DFT results

compound  case  method  result
wurtzite ZnO alloyed with Li and Ga at 16.7% and 16.7% of the cation sites, respectively  fully relaxed, single Zn$_{32}$Li$_8$Ga$_8$O$_{48}$ SQS  r2SCAN+rVV10  effective coordination number (ECN) of Zn 3.8; average bond length of Zn 1.958 Å; effective coordination number (ECN) of Li 3.8; average bond length of Li 1.942 Å; effective coordination number (ECN) of Ga 3.9; average bond length of Ga 1.858 Å
layered hexagonal (held flat) ZnO with Si on 4.17% of the cation sites and compensating vacancies on 4.17% of the cation sites  stress-free, one quasi-random Zn44Si2O48 cell  r2SCAN+rVV10  effective coordination number (ECN) of Zn 4.4; average bond length of Zn 2.016 Å; effective coordination number (ECN) of Si 4.0; average bond length of Si 1.693 Å; effective coordination number (ECN) of O 4.0; average bond length of O 1.981 Å
planar-constrained hexagonal h-Zn$_{0.67}$Mg$_{0.33}$O doped with Si on 4.17% of cation sites and charge-balanced by 4.17% cation vacancies  fully relaxed, single Zn$_{28}$Mg$_{16}$Si$_2$O$_{48}$ SQS  r2SCAN+rVV10  effective coordination number (ECN) of Zn 4.6; average bond length of Zn 2.030 Å; effective coordination number (ECN) of Mg 4.7; average bond length of Mg 2.016 Å; effective coordination number (ECN) of Si 4.1; average bond length of Si 1.694 Å
Zn$_{0.67}$Mg$_{0.33}$O in the zinc blende structure with Se on 4.17% of anion sites  fully relaxed, single Zn$_{32}$Mg$_{16}$O$_{46}$Se$_2$ SQS  r2SCAN+rVV10  effective coordination number (ECN) of Zn 3.8; average bond length of Zn 1.980 Å; effective coordination number (ECN) of Mg 4.0; average bond length of Mg 1.969 Å; effective coordination number (ECN) of O 4.0; average bond length of O 1.973 Å
sphalerite-structure ZnO:(Li,B) with 25 at.% Li and 25 at.% B relative to all cations  fully relaxed, single Zn$_{24}$Li$_{12}$B$_{12}$O$_{48}$ SQS  r2SCAN+rVV10  effective coordination number (ECN) of Zn 3.8; average bond length of Zn 1.955 Å; effective coordination number (ECN) of B 3.3; average bond length of B 1.422 Å; effective coordination number (ECN) of Li 3.5; average bond length of Li 1.912 Å
rocksalt-structured ZnO with substitutional Mn at a cation fraction of 33.3%  fully relaxed, single Zn$_{32}$Mn$_{16}$O$_{48}$ SQS  r2SCAN+rVV10  effective coordination number (ECN) of Zn 6.0; average bond length of Zn 2.140 Å; effective coordination number (ECN) of Mn 6.0; average bond length of Mn 2.184 Å; effective coordination number (ECN) of O 6.0; average bond length of O 2.154 Å